Calculated properties

cadmium chloride (CdCl₂) (#166), sheet, 1 layer by PBE+D3(BJ) -> mean nearest-neighbor separation 2.652 Å, distance between the outermost atomic planes 2.920 Å, unit-cell parameter a 3.834 Å